First-principles data

ωB97M-V/SMD//B3LYP-D4 gives the first intermediate in the aqueous cleavage of the Si-O bond of Si(OH)2-O in the ring Si(OH)2O(SiH2O)2 (a cluster model of strained SiO2) by acid hydrolysis with H3O⁺ (3 further explicit waters, etchant at 1 mol/L, associative path; at this point: adduct) a Si-O Wiberg bond order (bond to the leaving group) of 0.69, an intrinsic atomic orbital charge on the central Si of 1.89 e and an intrinsic atomic orbital charge on the leaving O of -1.02 e.
HSE gives interstitial W in 3C-SiC (F-43m) (remark: a lower state may be missing; this method missed its lab check) a lowest stable charge of 0.00 e.
DD-PBE0 on r2SCAN+rVV10 geometries predicts that anatase TiO2:Al (4 Al replacing Ti, 2 O vacancies, 16-formula-unit cell) (most stable ordering identified (P-1), optimized at zero stress) (remark: not checked against measurements; a lower form of the anatase cell exists) has a calculated band gap of 4.82 eV.
RPBE on rescaled rev-vdW-DF2 geometries gives I in place of one N atom 4.8 Å below the N-terminated ε-TaN(10-11) surface (remark: the same calculation in rev-vdW-DF2 missed its lab check on pure metals) a substitution energy (I taken from gaseous HI minus ½ H2, N returned to gaseous NH3 minus 3/2 H2) of 10.41 eV.
r2SCAN+rVV10//rev-vdW-DF2 gives the reaction CHCOH* → CCOH* + H* on Rh(211) (remark: the same calculation in rev-vdW-DF2 missed its lab check; the slab's lower magnetic state isn't used) an activation barrier from the adsorbed reactant of 0.38 eV and an energy of the transition state relative to the gas-phase reactant of -3.84 eV.
r²SCAN predicts that neutral v_N in titanium nitride (Fm-3m) (N chemical potential set to that of the pure element) (remark: not checked against measurements) has a defect formation energy of 3.05 eV.
PBEsol ΔSCF on r2SCAN+rVV10 geometries predicts that an F atom (in C5HF6O2, which has no bond to the surface; bonded to C; one of 6 alike) of reacted hexafluoroacetylacetone (enol) (split into C5HF6O2 (with no bond to the surface) and H (on N)) on amorphous Si3N4 (NH2: 4.3 nm⁻², NH: 4.3 nm⁻²) (coverage = 0.86/nm2) (remark: its lab check passed, but had no case like this; one small patch, and a learned potential made the glass; the surface is metastable, as it has a lower form; other products may be lower) has a core-level F 1s binding energy (from the vacuum level of the adsorbate-free surface, calibrated to one measured line) of 692.08 eV.
ωB97X-D3(BJ) gives gaseous CuCl(vtms)⁻ (doublet, anion of: chloro(vinyltrimethylsilane)copper) a Hirshfeld charge on the Cu atom of 0.24 e, a Hirshfeld charge on the Cl atom of -0.55 e, a Hirshfeld charge on the vinyltrimethylsilane ligand of -0.69 e, a Hirshfeld spin population on the Cu atom of 0.23, a Hirshfeld spin population on the Cl atom of 0.02 and a Hirshfeld spin population on the vinyltrimethylsilane ligand of 0.75.
transition-state theory on r2SCAN+rVV10 gives the reaction O-[C5H13O2Si]* + MoO2Cl2 → O-MoOCl2(O[C5H13O2Si])* at a full inhibitor layer of trimethoxy(propyl)silane (bound by Si(nPr)(OMe)3 + H* → SiC5H13O2* + CH4O; 2.8 per nm²), less one molecule per cell, on amorphous SiO2 with 4.1 OH per nm² (1.45 nm² cell, gas at 10 Pa) (remark: not checked against measurements; from a constrained structure, not a true saddle; one patch of a glass that a learned potential made; the slab has a lower form; the true top may be higher; with estimated vibrations) a log10 of the prefactor of the reaction from the adsorbed state in s⁻¹ (400 °C) of 13.2 and a log10 of the rate constant of the reaction from the adsorbed state in s⁻¹ (400 °C) of 3.2.
RPA on r2SCAN's orbitals gives interstitial Cu in amorphous LaAlO3 (q = +1 e, averaged over the simulation cells) (remark: not checked against measurements; a learned potential made the glass; from 1 of 2 cells) a change from r2SCAN in the barrier to migrate 10 Å from its lowest site of 0.23 eV.
HSE predicts that N-doped amorphous In-Ga-O (one N_O, In:Ga = 1:5) (O site, first coordination shell in the undefected structure: 3 Ga at 1.83, 1.95, 1.95 Å) (remark: a learned potential made the glass; not checked against measurements, and a related check on crystals missed; a single hole may be bound too weakly; one site in one model) has a transition level below conduction band (+1/0) of 1.05 eV, a transition level below conduction band (0/-1) of 0.49 eV, a transition level above valence band (+1/0) of 2.09 eV and a transition level above valence band (0/-1) of 2.64 eV.
LAK on r2SCAN geometries gives an O atom (bonded to 3 Ga; 3.27 Å from the defect) at interstitial H (charge +1; as a hydroxyl; nearest metals Ga at 2.4 Å, Ga at 2.4 Å, Ga at 2.7 Å, Ga at 2.7 Å and Ga at 2.7 Å) in non-crystalline Ga2O3 (remark: such values missed their lab check; a learned potential made the glass) a quadrupole coupling C_Q of ¹⁷O of 5.61 MHz.
transition-state theory on r2SCAN+rVV10 gives the reaction MoO2Cl2 → MoOCl2* + O* at a full inhibitor layer of trichloro(propyl)silane (bound by Si(nPr)Cl3 → SiC3H7* + 3 Cl*; 2.0 per nm²) on bare Mo(110) (1.54 nm² cell, gas at 10 Pa) (remark: not checked against measurements; the inhibitors move aside, over an unknown barrier; with estimated vibrations) a log10 of the reverse rate constant in s⁻¹ (400 °C) of 11.4 and a log10 of the forward rate per site in s⁻¹, ignoring the reverse reaction (400 °C) of 4.2.
r²SCAN predicts that yttrium-doped tetragonal HfO2 (space group P42/nmc) with Y on 6.25% of its cation sites and compensating vacancies on 1.56% of its O sites (epitaxial constraint: polar phase (111), biaxial strain -3%, orientation of lowest energy for this phase, 1 SQS, Hf30Y2O63) (remark: the same calculation in r2SCAN+rVV10 missed its lab check; the tetragonal cell is distorted, and is tetragonal only on average) has a mean static permittivity (at fixed strain) of 21.5, a static permittivity normal to the film (at fixed strain, with its fourfold axis at about 55° to the film's normal) of 20.2, a lowest principal static permittivity (at fixed strain) of 16.3, a middle principal static permittivity (at fixed strain) of 22.6 and a highest principal static permittivity (at fixed strain) of 25.8.
scalar-relativistic LDA gives a single gas-phase pair of neutral As and In atoms (lowest-energy electronic solution found, head-on encounter, energy as ECM) (remark: not checked against measurements) a distance of closest approach (at 1 eV) of 1.864 Å, a distance of closest approach (at 3 eV) of 1.769 Å, a distance of closest approach (at 10 eV) of 1.594 Å, a distance of closest approach (at 30 eV) of 1.375 Å, a distance of closest approach (at 100 eV) of 1.117 Å and a distance of closest approach (at 300 eV) of 0.892 Å.
DD-PBE0 on HSE06 geometries predicts that Ni_Si in diamond cubic silicon (charge -2, spin 1, about C3v symmetry, nucleus: Ni with 4 Si at 2.25 to 2.26 Å, part of the defect and with the most spin) (remark: transition-metal guests' couplings missed their lab check; the orbital term is left out, and may be large) has an axial ⁶¹Ni hyperfine coupling b (A∥ = a + 2b) of 11.5 MHz.
RPBE on r2SCAN+rVV10 geometries gives lone Ca atom on a substrate-free pristine InSe single layer (remark: the same calculation in r2SCAN+rVV10 missed its lab check; may not be converged) an energy relative to the free atom (at the transition state for passing through) of 0.09 eV.
r2SCAN+rVV10 on rev-vdW-DF2 geometries gives an ordered monolayer of the thiol C6HF5S (R-SH → RS* + ½ H2, R = pentafluorophenyl) on bare Au(111) surface (remark: not checked against measurements; without the metal adatoms that real thiolates bind; without the herringbone reconstruction; a small difference, which magnifies errors) a reaction energy per added molecule (on going from 2.75 to 3.43 per nm², negative if favourable) of -1.2 eV and a reaction energy per added molecule (on going from 3.43 to 3.92 per nm², negative if favourable) of 0.1 eV.
RPBE on rescaled r2SCAN geometries gives interstitial B diffusion in copper (Fm-3m) (remark: the same calculation in r2SCAN missed its lab check on diffusivities) a migration barrier for diffusion in three dimensions (without zero-point energy) of 0.85 eV and a migration barrier for diffusion in three dimensions (with zero-point energy from r2SCAN) of 0.82 eV.
HSE gives an H at an O vacancy site in amorphous In Zn oxide with In and Zn in the atomic ratio 1:2 (mean over 5 sites with 1 In and 3 Zn nearby) (remark: a learned potential made the glass; not checked against measurements; leaves out levels buried in the valence band; some of its traps are shallow in r2SCAN, and may ionise in a larger cell) a filled Kohn-Sham defect level relative to the conduction band minimum (charge -1) of -0.51 eV.
r2SCAN+rVV10//rev-vdW-DF2 predicts that the reaction Mo((CH3)3CN)2(HN(CH3)2)(N(CH3)2)N* → Mo((CH3)3CN)2(N(CH3)2)N* + HN(CH3)2* on Mo/N-terminated β-Mo2N(001) (remark: this method puts whole depositions too far uphill; the program warned about an electronic state) has a reaction energy (each species adsorbed separately) of -1.49 eV.
r2SCAN with semicore states gives an O atom (bonded to 1 In and 2 Ga at 1.88 to 2.13 Å) in amorphous In-Ga-Zn oxide (In:Ga:Zn = 3:2:1) (defect-free, quenched sample 2) (remark: such values missed their lab check; a learned potential made the glass) a quadrupole coupling C_Q of ¹⁷O of 3.56 MHz.
GGA-PBEsol predicts that a rutile cell of 8 TiO2 formula units with 2 Ti replaced with Ga and 2 Li inserted interstitially (most stable configuration found, cell and ions fully relaxed, C2 symmetry, ideal rutile axes (a ≤ b)) (remark: the same calculation in PBEsol on the r2SCAN+rVV10 structure missed its lab check; functionals give different forms of the rutile cell) has an optical permittivity along a of 5.06, an optical permittivity along b of 4.86 and an optical permittivity along c of 6.32.
LDA predicts that monoclinic HfO2 of space group P21/c doped with Nb at a 3.12% cation-site fraction and N at a 1.56% anion-site fraction (zero stress, one Hf31NbO63N special quasirandom structure (SQS)) (remark: not checked against measurements) has a shortest edge of the pseudocubic cell of 5.047 Å, a middle edge of the pseudocubic cell of 5.135 Å and a longest edge of the pseudocubic cell of 5.220 Å.